BaMgO2 (space group P4/nmm, tetragonal)
functional: PBEsol
average electron effective mass: 0.49 m_0

LuSi2TaO8 (space group I-4, tetragonal)
functional: r2SCAN
remark: doubtful
average electron effective mass: 5.41 m_0